| Formula | Space group | System | Functional | Remark | on-site IFC of Y (softest axis) [eV/Å²] | Intermediate principal value of the onsite force-constant tensor Φ$_{ii}$ of the yttrium atom [eV/Å²] | on-site force constant of Y along the stiffest direction [eV/Å²] |
|---|---|---|---|---|---|---|---|
| diamond-cubic germanium | Fd$\bar{3}$m | substitutional yttrium, charge -1, Y relaxed off the site | HSE06 | from a small supercell, whose images affect the defect strongly; rough, as an atom is too loosely held to be harmonic | 4.2 | 4.2 | 10.3 |
| 4H-silicon carbide | - | yttrium atom occupying a carbon lattice site, 4H polytype, quasi-cubic (k) C site, charge +2, 1 unpaired electron, Y relaxed off the site | PBEsol | from a small supercell, whose images affect the defect strongly | 8.6 | 17.9 | 36.8 |
| α-gallium oxide | - | yttrium atom occupying a gallium lattice site, neutral | PBEsol | - | 14.7 | 23.3 | 23.3 |
| ZnInGaO4 | R3m | Y on In's site, ordered model, neutral | HSE06 | its small supercell probably lowers the symmetry | 8.8 | 18.2 | 18.4 |
| corundum (alumina) | - | yttrium atom occupying an aluminum lattice site, neutral | PBEsol | - | 16.1 | 30.9 | 30.9 |
| zinc-blende BP | F-43m | Y on B's site, neutral, Y relaxed off the site | PBEsol | from a small supercell, whose images affect the defect strongly | 9.7 | 24.2 | 24.2 |
| rutile tin dioxide | - | yttrium atom occupying a tin lattice site, charge -1 | HSE06 | - | 11.9 | 19.4 | 23.9 |